Within PET-OMat-S (machine-learned potential), L12 Au<sub>3</sub>Cu ([110]–[001] shear strain: +3.6%) (remark: without LO-TO splitting) is found to have a highest Γ-point phonon frequency of 158 cm^-1. Within DFT-PBEsol, Rb4NaH5 (R-3m) (remark: without LO-TO splitting) is found to have a highest Γ-point phonon frequency of 773 cm^-1. RbPtO6Cl (P312) (-0.5% uniaxial strain along [0001]) was studied in r²SCAN0+SOC, where its calculated lowest direct bandgap equals 4.378 eV. triclinic KGaSiSeS<sub>3</sub> (P1) was studied in DFT-PBEsol (remark: without LO-TO splitting), where its highest Γ-point phonon frequency equals 512 cm^-1. AgPtAs (F-43m) was studied in HSE03+SOC, where its volume per atom equals 19.2 A^3/atom. Within OFR2, rhombohedral SrNiAuCd (R3m) is found to have an enthalpy of formation of -0.28 eV/atom. tetragonal Sc<sub>2</sub>RuIr (P4/mmm) was studied in DFT-HSE06, where its volume per atom equals 16.3 A^3/atom. Ba2InSbO6 (Fm-3m) was studied in DFT-HSE06, where its volume per atom equals 14.2 A^3/atom.